DFT results

CuSeO4 (space group P-1, no. 2), N_O (site 2 of 4), sublattice concentration 1/24
functional: DFT-r2SCAN
lattice constant a: 4.803 Å
lattice constant b: 5.017 Å
lattice constant c: 7.438 Å
mean distance from the doped site to its nearest neighbour: 1.728 Å
change in volume per atom: 0.399 %

Co5Se8 (space group F-43m), (001) surface, 4.8 Å film
functional: r2SCAN-L
density of states within about 0.2 eV of the Fermi level: 0.759 states/eV per atom

Ir4Rh (10-11) (space group R-3m, no. 166), 4.7 Å thin film
functional: DFT-PBEsol
work function: 5.5 eV

RhIn2 (space group Fm-3m), (111) surface, 7.2 Å film
functional: DFT-r2SCAN
density of states within about 0.2 eV of the Fermi level: 0.610 states/eV per atom

WZnAl2 (space group I-4m2, no. 119)
functional: r2SCAN+D3(BJ)-ATM
density of states within about 0.4 eV of the Fermi level: 0.150 states/eV per atom

TaNb2N3 (space group P-3m1), P substituting for N (site 4 of 4), 1 in 24
functional: DFT-r2SCAN
lattice constant a: 2.983 Å
lattice constant c: 16.90 Å
mean distance from the doped site to its 6 nearest neighbours: 2.332 Å
change in volume per atom: 2.056 %

La3NiIn3Ge2 (space group P-62m, no. 189)
functional: MACE-MPA-0 (machine-learned potential)
volume: 25 Å³/atom

Rh3Ni5 (space group Cmmm, no. 65)
functional: PBEsol+DMFT
largest lasting moment of a d shell in the paramagnet: 0.270 μB
largest instantaneous moment of a d shell: 1.273 μB
mass enhancement of the quasiparticles: 1.661

CuIrGeS4 (space group Imma, no. 74), Si_Ge, sublattice concentration 1/4
functional: MACE-MPA-0 (machine-learned potential)
substitution energy: -0.6 eV

Ti2As (space group P31m, no. 157), neutral Va_As (site 2 of 2), 54-atom supercell
functional: DFT-PBEsol
density of states within about 0.4 eV of the Fermi level: 0.841 states/eV per atom

Cs2RhF4Cl2 (100) (space group I4/mmm, no. 139), 13.8 Å thin film
functional: DFT-HSE06
electron affinity: 5.5 eV

Nb5Sn (space group Cmmm), (100) surface, 4.6 Å film
functional: r2SCAN+SOC
remark: doubtful: it includes the strain energy of another functional's geometry
surface energy: 2.0 J/m2

PdNi3GeSi (space group P3m1), (11-20) surface, 5.9 Å film
functional: HSEsol
work function: 4.9 eV

LiSr2RuO6 (space group Fm-3m), neutral Li vacancy, 40-atom cell
functional: DFT-PBEsol
density of states within about 0.4 eV of the Fermi level: 0.431 states/eV per atom

Si2GeSn (100) (space group Fmm2, no. 42), film thickness: 12.1 Å, termination: H
functional: r2SCAN+rVV10
ionization energy: 4.6 eV

Hf6PdIn2 (space group P-62m), Sn substituting for In, 1 in 6
functional: BEEF-vdW
remark: doubtful: it includes the strain energy of another functional's geometry
substitution energy: -0.7 eV

Hf3Zr2S2Se8, P_Se (site 4 of 8) in a sheet, doped with 12.5% phosphorus
functional: DFT-HSE06
computed widest gap near the Fermi level: 0.685 eV
computed gap between filled and empty levels: 0.000 eV

ZnC (space group P-3m1, no. 164), B_C, sublattice concentration 1/18
functional: r2SCAN+D3(BJ)
substitution energy: 0.3 eV

PbO2 (space group Pnma, no. 62)
functional: DFT-r2SCAN
lattice constant a: 8.101 Å
lattice constant b: 3.521 Å
lattice constant c: 5.643 Å
density: 9.871 g/cm³
mean distance to the nearest neighbour: 2.216 Å
mean distance from Pb to its 7 nearest neighbours: 2.256 Å
measured: PbO2 (P42/mnm): density 9.4 g/cm³ (298 K)

La2PdAs (001) (space group Cmcm, no. 63), 6.5 Å thin film
functional: DFT-HSE06
work function: 2.9 eV

PdAu2 (10-11) (space group R-3m, no. 166), 8.6 Å thin film
functional: r2SCAN+SOC
remark: doubtful
density of states within about 0.2 eV of the Fermi level: 0.448 states/eV per atom

In2Ga2Se5Te (space group Cm, no. 8), 2D form, N = 2 layers
functional: HSE06+D3(BJ)
remark: doubtful
electron affinity: 5.9 eV

TaVRuAl (space group F-43m), neutral Ta vacancy, 32-atom cell
functional: DFT-HSE06
remark: doubtful: the moment doesn't fit the electron count, so bands are partly filled on this k-mesh
computed widest gap near the Fermi level: 0.235 eV
computed gap between filled and empty levels: 0.000 eV
net spin moment of the cell: 20.25 μB
largest spin moment on one atom: 2.388 μB

BiScTe3 (space group R3m)
functional: DFT-r2SCAN
remark: doubtful: it includes the strain energy of another functional's geometry
formation energy: -0.4 eV/atom

ZrGe3 (space group Cmcm), (001) surface, 5.7 Å film
functional: HISS
work function: 4.5 eV

Mg2Pb3S4Se (space group C2/m, no. 12), neutral Mg_Pb (next to 3 S and 3 Se), 30-atom supercell
functional: LC-ωPBE+SOC
computed widest gap near the Fermi level: 5.110 eV
computed gap between filled and empty levels: 5.110 eV

tetragonal PdS, Al_Pd (site 3 of 3), sublattice concentration 1/16
functional: DFT-r2SCAN
computed widest gap near the Fermi level: 0.340 eV
computed gap between filled and empty levels: 0.000 eV
measured: undoped PdS (P42/m): band gap 1.6 eV

SrCuO2 (space group Cmcm), Ru substituting for Cu, 1 in 8
functional: BEEF-vdW
remark: doubtful: it includes the strain energy of another functional's geometry
substitution energy: 0.8 eV

KNa2VO4 (100) (space group I-42m, no. 121), 5.7 Å thin film
functional: DFT-r2SCAN
electron affinity: 2.0 eV

rock salt TaC (space group Fm-3m, no. 225), Sb_Ta, sublattice concentration 1/27
functional: DFT-r2SCAN
density of states within about 0.4 eV of the Fermi level: 0.260 states/eV per atom

Mg2FeCo3 (space group R-3m, no. 166), neutral Co_Fe, 24-atom supercell
functional: HSE12
density of states within about 0.4 eV of the Fermi level: 0.204 states/eV per atom
spin polarisation near the Fermi level: 14.09 %
net spin moment of the cell: 32.06 μB
largest spin moment on one atom: 3.338 μB

SrCaMg4Al4N8 (space group P1, no. 1)
functional: PET-OMAD-S (machine-learned potential)
formation energy: -1.2 eV/atom